{"formula": "URe3O12", "sg": "Im-3m", "xc": "PBEsol+U", "remark": "doubtful: it includes the strain energy of another functional's geometry", "UO3–ReO3 mixing energy (Pm-3m endmembers as reference) [meV/atom]": 135.0}